Q: What does r2SCAN+rVV10 give for a surface Al atom (bonded to 8 Al, and to Co of the adsorbate; 0.1 Å below the adsorbate-free surface's top heavy atom; one of 2 alike) beside the adsorbed product of the step Co(C5H5)(CO)* → Co(C5H5)* + CO* (earlier: CoCp(CO)2 dissociates at its bond to CO) on bare (111)-oriented aluminum surface (coverage 0.91 × 10¹⁴ cm⁻²) (remark: the product may have lower forms)?
A: The shortest Al–Al bond length is 2.63 Å, the max. Al-Al bond distance is 2.95 Å and the bond length between surface Al and adsorbate Co is 2.27 Å.